formula  method  Mo–C distance in the transition state, breaking bond [Å]  rigid-slab imaginary frequency at the first-order saddle point, given as a positive number [cm-1]  Bader charge on the adsorbate in the transition state (net) [e]  zero-point energy contribution to the forward activation barrier [eV]
reaction Mo(Cp)* → Mo* + (Cp)* on Mo(110)  rev-vdW-DF2  3.27  83  -1.09  0.01